Computed values

CaTiOF$_4$ in Cc, No. 9
functional: DFT (PBEsol)
crystallographic density D$_x$: 3.04 g/cm3

Sc$_3$RhC$_4$ in Immm, No. 71
functional: r2SCAN meta-GGA
crystallographic density D$_x$: 5.12 g/cm3
atomization energy per atom: 6.61 eV/atom
electronic DOS g(E$_F$): 0.305 per eV per atom

Cr3Si-type Ti$_3$Hg
functional: r2SCAN meta-GGA
crystallographic density D$_x$: 8.28 g/cm3
electronic DOS g(E$_F$): 0.82 per eV per atom

LaAu in Cmcm, No. 63
functional: r2SCAN meta-GGA
crystallographic density D$_x$: 10.06 g/cm3
energy relative to competing phases: -78 meV per atom
atomization energy per atom: 4.58 eV/atom
electronic DOS g(E$_F$): 0.63 per eV per atom

YbAuHg in P$\bar{6}$2m, No. 189
functional: r2SCAN meta-GGA
crystallographic density D$_x$: 13.82 g/cm3
energy relative to competing phases: -28 meV per atom
atomization energy per atom: 2.69 eV/atom
electronic DOS g(E$_F$): 0.75 per eV per atom

Sr$_3$Mn$_4$Hg$_2$P$_6$ in C2/m, No. 12
functional: r2SCAN+rVV10
crystallographic density D$_x$: 5.44 g/cm3
energy relative to competing phases: 33 meV per atom
atomization energy per atom: 3.64 eV/atom

K$_3$LiBe$_2$F$_8$ in P$\bar{3}$m1, No. 164
functional: r2SCAN meta-GGA
crystallographic density D$_x$: 2.73 g/cm3
atomization energy per atom: 4.67 eV/atom

K$_2$B$_2$TeO$_6$ in R$\bar{3}$m, No. 166
functional: r2SCAN meta-GGA
crystallographic density D$_x$: 3.66 g/cm3
atomization energy per atom: 5.02 eV/atom